HSE06 on r2SCAN geometries predicts that an O atom (bonded to 1 In and 2 Zn; 2.53 Å from the defect) at interstitial H (charge -1; as a hydroxyl; nearest metals Zn at 2.4 Å, Ga at 2.6 Å, In at 2.6 Å, In at 2.9 Å and Zn at 3.2 Å) in amorphous InGaZnO4 (remark: such values missed their lab check; a learned potential made the glass; it may ionize in a larger cell; metals trap two of the electrons, and in HSE06 such forms are almost never as stable as charge +1; includes a lasting rearrangement of the glass) has a ¹⁷O quadrupolar coupling constant C_Q of 5.66 MHz.